DFT results

tetragonal PtPd₂Cu (P4/mmm)
functional: DFT (r2SCAN)
cell parameter a: 3.856 angstrom
c: 3.827 angstrom
ρ: 13.76 g/cm^3
⟨d_NN⟩: 2.716 angstrom